Simulation summary

Compound & Case & Functional & Remark & Initial-state O 1s binding-energy shift (relative to its element's mean in the defect-free film) [eV] & Initial-state O 1s binding-energy shift (relative to the same atom without the defect) [eV] \\
\hline
amorphous InGaZnO4 & O atom (bonded to 1 In, 1 Ga and 2 Zn; 3.16 Å from the defect) at an O vacancy holding one H (charge -1; as H on metal; the missing O was bonded to 1 Ga and 2 Zn; nearest metals Ga at 1.8 Å, Zn at 2.1 Å, In at 2.5 Å, Zn at 3.0 Å and Zn at 3.4 Å) & r2SCAN & not checked against measurements; a learned potential made the glass; metals trap two of the electrons, and in HSE06 such forms are almost never as stable as charge +1; includes a lasting rearrangement of the glass; without the cell's charged background, about 0.2 eV higher per unit of positive charge; with the core hole its sign may differ & 0.68 & 0.49 \\